SbTe4 [R-3m], (11-26) surface by r2SCAN+rVV10 -> E_surf 0.21 J m⁻²